Within r2SCAN meta-GGA, Ta2FeAl3 [P63/mmc] is found to have a mean Bader charge (Ta) of 0.38 e and a mean Bader charge (Fe) of -2.59 e. Within r2SCAN meta-GGA, Ir2ZrIn [Pmmm] is found to have a mean Bader charge (Zr) of 1.80 e and a mean Bader charge (In) of 0.71 e.